Computed values

1. Mg3IrO6 (P-31c): r²SCAN (remark: the magnetic order is undecided) largest atomic moment 1.10 μB, magnetisation 0.00 T
2. AgGaNb2S5 (Pca21): r2SCAN+rVV10 energy of formation -0.99 eV/atom
3. tetragonal Sc3MgSi (P4/nmm): r²SCAN energy of formation -0.38 eV/atom
4. tetragonal Na2CdOF2 (P4/nmm): r2SCAN+rVV10 net moment 0.00 μB/atom